Computed values

Si0.5Ge0.5(100)-(2×1), with one Cl on each dimer atom, etch step (*Ge)SiCl3 → *GeCl + SiCl2(g) (SiCl2 leaving; once the site has reacted with 2 HCl), at the Si that starts bonded to Cl at 2.03, Cl at 2.03, Cl at 2.04 and Ge at 2.43 Å, whose 2.03 Å bond breaks, whose 2.43 Å bond breaks, 1.22 nm² cell by transition-state theory on r2SCAN+rVV10 (remark: this method missed its lab check on barriers; includes the strain of a crowded layer; one random arrangement of the alloy) → log10 of the rate constant of crossing the barrier in s⁻¹ (25 °C) -19.2, log10 of the rate constant of crossing the barrier in s⁻¹ (250 °C) -5.1, log10 of the rate constant of crossing the barrier in s⁻¹ (600 °C) 2.5
SiO2(101) surface (α-cristobalite) bearing 4.9 OH/nm² as single silanols, reaction O-H* + SiMe3(NHSiMe3) → O-SiMe3* + SiMe3(NH2) (first ligand exchange), lateral cell area of 1.63 nm² by transition-state theory on rev-vdW-DF2//r2SCAN+rVV10 (remark: r2SCAN+rVV10 missed its lab check on barriers) → log10 of the rate constant of crossing the barrier in s⁻¹ (from the adsorbed state, 100 °C) 1.3, log10 of the rate constant of crossing the barrier in s⁻¹ (from the adsorbed state, 200 °C) 3.5, log10 of the rate constant of crossing the barrier in s⁻¹ (from the adsorbed state, 300 °C) 5.0, log10 of the rate constant of crossing the barrier in s⁻¹ (from the adsorbed state, 400 °C) 6.1
otherwise bare Si(001)-(2×1), reaction CH2CH(CH3)2* → H* + CH2C(CH3)2(g) (β-hydride elimination; the group's β H atom goes to a surface Si atom that is two bonds from its site) at the two atoms of one dimer (Si-CH2CH(CH3)2 and Si-H), lateral cell area of 2.36 nm² by transition-state theory on r2SCAN+rVV10 (remark: not checked against measurements; a state with two lone dangling bonds may have a lower, spin-polarized form; the products lie above the transition state) → log10 of the rate constant of crossing the barrier in s⁻¹ (400 °C) 4.8, log10 of the rate constant of crossing the barrier in s⁻¹ (600 °C) 6.8, log10 of the rate constant of crossing the barrier in s⁻¹ (800 °C) 8.1, log10 of the rate constant of crossing the barrier in s⁻¹ (1000 °C) 8.9